Computed values

crystal	symmetry	case	theory	remark	result
orthorhombic zirconium disilicide (ZrSi2)	Cmcm, No. 63	interstitial Rh (Rh_i) diffusion, unit cell chosen so that c < a < b	optB86b-vdW on r2SCAN geometries	not checked against measurements	migration energy along [100] 3.02 eV; E_m in the (010) plane 3.05 eV; E_m (3D), upper bound 5.30 eV; dissolution energy of Rh at the rate-limiting saddle point (reference: bulk rhodium) 1.96 eV
diffusion of the pair of substitutional Zn and a vacancy on Ru sites in bulk CsCl-type RuAl	-	-	PBEsol	not checked against measurements	diffusion barrier 2.43 eV
tetragonal iridium oxide (IrO2)	P42/mnm, No. 136	Sn diffusion via vacancies, on the Ir sublattice, in a pair with one Ir vacancy	RPBE on r2SCAN geometries	not checked against measurements; a structure wasn't relaxed in its final electronic state; activation energies built on it missed their lab check	E_m (3D) 4.11 eV; maximum saddle-point energy of the dopant-moving jumps, with the lowest dopant–vacancy pair as zero 2.95 eV
cubic tantalum (Ta)	Im-3m, No. 229	interstitial Cr (Cr_i) diffusion	RPBE on r2SCAN geometries	not checked against measurements; activation energies built on it missed their lab check	E_m (3D) 0.30 eV
trigonal ditantalum nitride (Ta2N)	P-31m, No. 162	Bi diffusion via vacancies, on the Ta sublattice, in a pair with one Ta vacancy	optB86b-vdW on r2SCAN geometries	not checked against measurements; activation energies built on it missed their lab check	E_m in the (001) plane 4.35 eV; E_m (3D), upper bound 4.99 eV; maximum saddle-point energy of the dopant-moving jumps, with the lowest dopant–vacancy pair as zero 4.20 eV
cubic titanium nitride (TiN)	Fm-3m, No. 225	Os diffusion via vacancies, on the Ti sublattice, in a pair with one Ti vacancy	optB86b-vdW on r2SCAN geometries	not checked against measurements; activation energies built on it missed their lab check	E_m (3D) 3.62 eV; maximum saddle-point energy of the dopant-moving jumps, with the lowest dopant–vacancy pair as zero 3.57 eV
orthorhombic dimolybdenum carbide (Mo2C)	Pbcn, No. 60	Hf diffusion via vacancies, replacing molybdenum, paired with a molybdenum vacancy, with a < c < b	PBEsol on r2SCAN geometries	not checked against measurements; activation energies built on it missed their lab check	E_m in the (010) plane 2.77 eV; E_m (3D), upper bound 2.79 eV; maximum saddle-point energy of the dopant-moving jumps, with the lowest dopant–vacancy pair as zero 1.89 eV
orthorhombic iridium monosilicide (IrSi)	Pnma, No. 62	Os diffusion via vacancies, Ir-substitutional, in a pair with V_Ir, axes chosen so that c > a > b	RPBE on r2SCAN geometries	not checked against measurements; an upper bound; activation energies built on it missed their lab check	migration energy along [010] 2.76 eV; E_m (3D), upper bound 2.86 eV; maximum saddle-point energy of the dopant-moving jumps, with the lowest dopant–vacancy pair as zero 2.76 eV
diffusion of the pair of substitutional Cl and a vacancy on Cu sites along the Σ5 (310)[001] symmetric tilt grain boundary in θ-CuAl2	-	-	RPBE	not checked against measurements; a lower path may exist	migration barrier along [001] 1.37 eV
hexagonal tantalum diboride (TaB2)	P6/mmm, No. 191	Mo diffusion via vacancies, on the Ta sublattice, in a pair with one Ta vacancy	RPBE on r2SCAN geometries	not checked against measurements; activation energies built on it missed their lab check	E_m in the (001) plane 5.37 eV; E_m (3D), upper bound 7.74 eV; maximum saddle-point energy of the dopant-moving jumps, with the lowest dopant–vacancy pair as zero 4.68 eV
cubic niobium carbide (NbC)	Fm-3m, No. 225	Os diffusion via vacancies, on the Nb sublattice, in a pair with one Nb vacancy	PBEsol on r2SCAN geometries	not checked against measurements; the ideal crystal is unstable in this method; activation energies built on it missed their lab check	E_m (3D) 4.57 eV; maximum saddle-point energy of the dopant-moving jumps, with the lowest dopant–vacancy pair as zero 3.15 eV
tetragonal Ru2Al3	I4/mmm, No. 139	Y diffusion via vacancies, on the Ru sublattice, in a pair with one Ru vacancy	optB86b-vdW on r2SCAN geometries	not checked against measurements; an upper bound; activation energies built on it missed their lab check	E_m in the (001) plane 3.32 eV; E_m (3D), upper bound 6.79 eV; maximum saddle-point energy of the dopant-moving jumps, with the lowest dopant–vacancy pair as zero 3.32 eV